Task: estimate the binary-encounter-Bethe (BEB) theory on G0W0 levels//ωB97X-D3(BJ) result for gaseous TaBr5 (name: tantalum pentabromide) (remark: not checked against measurements).
Answer: total electron-impact ionization cross section at 100 eV 24.1 Å², total electron-impact ionization cross section at 200 eV 18.0 Å², total electron-impact ionization cross section at 500 eV 10.1 Å² and total electron-impact ionization cross section at 1000 eV 5.98 Å²